Compound; Symmetry; System; Functional; Remark; Result
InGaZnO4 quenched into the amorphous state at 270 K ps⁻¹; -; "O atom (bonded to 3 In and 1 Ga; 2.77 Å from the defect) at an O vacancy with one H 3.6 Å away (charge -1; as H on metal; the missing O was bonded to 2 In and 1 Ga; the metals nearest to the vacant site are Zn at 1.5 Å, In at 1.9 Å, Zn at 2.1 Å, Zn at 2.6 Å and Ga at 3.0 Å)"; r²SCAN; "such values missed their lab check; a learned potential made the glass; metals trap two of the electrons, and in HSE06 such forms are almost never as stable as charge +1; includes a lasting rearrangement of the glass"; "quadrupole coupling C_Q of ¹⁷O -1.64 MHz; field-gradient asymmetry η 0.76"
α-alumina; R-3c; oxygen vacancy complexed with a gallium substitutional on aluminum (V_O–Ga_Al), total magnetic moment 0 μB for q = +2 and 1 μB for q = +1, metastable configuration at q = +2; DD-r²SCAN; one charge is never the lowest (negative U); "mass-weighted displacement ΔQ between the charge states (+2/+1) 2.80 amu^½ Å; largest displacement of an atom between the charge states (+2/+1) 0.29 Å"
amorphous SiO2 with 4.1 OH/nm²; -; "band of the symmetric C-H stretch of CH3 bonded to C (mixed with the antisymmetric C-H stretch of CH3 bonded to N; one mode per cell) at the reacting site after the step O-H* + (O)2Hf(NEtMe)2* → (O)3Hf(NEtMe)* + HNEtMe (earlier: Hf(NEtMe)4 binds at O-H and loses NEtMe as HNEtMe, then the grafted group loses NEtMe as HNEtMe to another O-H), slab model with a cell area of 1.5 nm²"; GGA-PBEsol; "not checked against measurements; one small patch, and a learned potential made the glass; the product may have lower forms"; infrared intensity (per cell, field normal to the surface) 0.2 km/mol
bare Cu(111); -; C atom (bonded to 4 C) of intact adsorbed dicobalt hexacarbonyl tert-butylacetylene, coverage 0.67 per nm²; r²SCAN ΔSCF on r²SCAN+rVV10 geometries; "its lab check passed, but had no case like this; partly dissociated, with a bond stretched by over 18%"; core-level C 1s binding energy (from the Fermi level, calibrated to one measured line) 284.63 eV
TaAl3; I4/mmm; D022 structure, under a constant hydrostatic pressure of 8 GPa, in tension along [100], other stresses relaxed, stress and strain counted from the hydrostatic state; r²SCAN; past the first instability in r2SCAN; transverse strain (perpendicular to the load and to [010], at 17.5% tensile strain) 6.7 %
amorphous Ga-Zn oxide (Ga:Zn = 1:1); -; O atom (neighbours Ga at 1.83 Å (which has 4 O), Ga at 1.87 Å (4 O), Zn at 2.07 Å (4 O)), defect-free, quenched sample 6; r²SCAN; "not checked against measurements; a learned potential made the glass"; initial-state O 1s binding-energy shift (relative to its element's mean in the defect-free film) 0.34 eV
β-Si3N4(0001) with surface densities of 6.0 nm⁻² for NH2 and 6.0 nm⁻² for NH; -; band of the antisymmetric N-H stretch of NH2 bonded to Hf (one mode per cell) at the reacting site before the step N-Hf(NH2)(NEtMe)2* + NH3 → N-Hf(NH2)2(NEtMe)* + HNEtMe (earlier: Hf(NEtMe)4 binds at N-H and loses NEtMe as HNEtMe, then NH3 replaces the grafted group's NEtMe with NH2, releasing HNEtMe), slab model with a cell area of 1.5 nm²; rev-vdW-DF2; -; mean length of the stretching bonds 1.023 Å
In-Ga-Zn oxide (amorphous, 3:1:1 metal atomic ratio); -; O atom (neighbours Ga at 1.90 Å (which has 4 O), Zn at 2.01 Å (4 O), In at 2.17 Å (5 O), In at 2.28 Å (6 O)), quenched, defect-free, sample ID 6; r²SCAN ΔSCF; "not checked against measurements; a learned potential made the glass"; core-level O 1s binding-energy shift (relative to its element's mean in the defect-free film) 0.46 eV
wurtzite GaN; P63mc; Be on Ga's site next to interstitial F, in its lowest form at each charge; r²SCAN; not checked against measurements; "transition level above valence band (0/-1) 0.93 eV; pressure coefficient of the transition level's height above the valence band (0/-1) 7 meV/GPa; pressure coefficient of the transition level's depth below the conduction band (0/-1) 29 meV/GPa"
gaseous SnMe3(OCH2CF3); -; name: trimethyl(2,2,2-trifluoroethoxo)tin; binary-encounter-Bethe (BEB) theory on G0W0 levels//ωB97X-D3(BJ); not checked against measurements; "electron-impact ionization rate coefficient (Maxwellian electrons, kT = 2 eV) 3.3e-16 m³/s; electron-impact ionization rate coefficient (Maxwellian electrons, kT = 3 eV) 3.1e-15 m³/s; electron-impact ionization rate coefficient (Maxwellian electrons, kT = 5 eV) 2.3e-14 m³/s; electron-impact ionization rate coefficient (Maxwellian electrons, kT = 10 eV) 1.3e-13 m³/s"
amorphous In-Ga-Zn oxide (In:Ga:Zn = 1:3:6); -; "O atom (bonded to 1 In, 1 Ga and 1 Zn; 2.54 Å from the defect) at interstitial H (charge -1; as a hydroxyl; nearest metals Zn at 2.3 Å, Zn at 2.5 Å, Ga at 2.6 Å, Ga at 2.6 Å and Zn at 2.7 Å)"; r²SCAN; "such values missed their lab check; a learned potential made the glass; it may ionize in a larger cell; metals trap two of the electrons, and in HSE06 such forms are almost never as stable as charge +1"; "quadrupole coupling C_Q of ¹⁷O 3.84 MHz; field-gradient asymmetry η 0.43"
bare rhodium (111) substrate; -; band of the C-H stretch of CH bonded to two C and Co (5 modes per cell) at the reacting site after the step CoCp(CO)2 → Co(C5H5)(CO)* + CO*, slab model with a cell area of 1.0 nm²; rev-vdW-DF2; "such values missed their lab check in r2SCAN+rVV10; the product may have lower forms"; harmonic wavenumber (intensity-weighted mean) 3142 cm-1
amorphous Ga-Zn mixed oxide with a molar Ga-to-Zn ratio of 2:1; -; "Zn atom (neighbours O at 1.95, 1.97, 2.06 and 2.12 Å; nearest metal Ga at 2.84 Å; 3.94 Å from the defect) at an O vacancy (charge +2; the missing O was bonded to 3 Ga; nearest metals Ga at 2.5 Å, Ga at 3.3 Å, Zn at 3.3 Å, Zn at 3.4 Å and Ga at 3.5 Å)"; r²SCAN; "not checked against measurements; a learned potential made the glass; includes a lasting rearrangement of the glass; without the cell's charged background, about 0.2 eV higher per unit of positive charge; with the core hole its sign may differ"; "initial-state Zn 1s binding-energy shift (relative to its element's mean in the defect-free film) 0.68 eV; initial-state Zn 1s binding-energy shift (relative to the same atom without the defect) 0.50 eV"
aqueous reaction of water with the SiO2 model cluster Si(OSiH3)F2-OSiH3 that breaks the Si–O bond; -; no further explicit solvent waters, etchant at 1 M, direct pathway, no adduct; ωB97M-V/C-PCM//B3LYP-D4; this method missed its lab check; "Gibbs energy of the reactant complex relative to the separated reactants (25 °C) 13.0 kJ/mol; Gibbs energy of the transition state relative to the separated reactants (Si-O forms, Si-O breaks and H transfer, 25 °C) 127.1 kJ/mol; Gibbs energy of the product complex relative to the separated reactants (25 °C) 27.5 kJ/mol"
ordered Hf0.5Zr0.5O2; Pc; carbon substitutional on oxygen complexed with a carbon substitutional on oxygen (C_O–C_O), polar orthorhombic phase, Hf and Zr in alternate (001) planes, charge -1, spin 1/2, on the O site with 2 Hf and 2 Zr at a mean 2.19 Å and the O site with 2 Hf and 2 Zr at a mean 2.19 Å, about C1 symmetry, nucleus: Zr with 6 O at 2.04 to 2.76 Å and 2 C at 2.17 to 2.21 Å, 2.21 Å from the atom with the most spin; r²SCAN on HSE06 geometries; "not checked against measurements; this charge is never the stable one"; quadrupole coupling eQVzz/h of ⁹¹Zr 73.1 MHz
monoclinic ZrO2; P21/c; Ti on Zr's site next to interstitial O, charge -1, spin 1/2, about C1 symmetry, nucleus: Zr with 8 O at 2.07 to 2.36 Å, 2.2 Å from the atom with the most spin; r²SCAN on HSE06 geometries; "this charge is never the stable one; the isotropic part is numerically unsure by about 3 MHz; the isotropic part lacks core polarization; in a test radical the isotropic part was over 25% off the all-electron value"; isotropic ⁹¹Zr hyperfine coupling a 10.6 MHz